DFT results

Sb$_{8}$Se$_{3}$S$_{9}$ (P$\bar{1}$) by r2SCAN+rVV10 => density 4.91 g/cm³, energy above competing phases 4 meV/atom, cohesive energy 3.22 eV/atom
IrYO$_{4}$ (P2$_{1}$/c) by r2SCAN meta-GGA => density 7.88 g/cm³, energy above competing phases 11 meV/atom, cohesive energy 5.87 eV/atom
PbBi2Nb2O9 (I4/mmm) by r2SCAN+rVV10 => density 8.49 g/cm³, energy above competing phases 23 meV/atom, cohesive energy 5.58 eV/atom
InYO$_{3}$ (Ibca) by r2SCAN meta-GGA => density 5.95 g/cm³, energy above competing phases 42 meV/atom, cohesive energy 5.83 eV/atom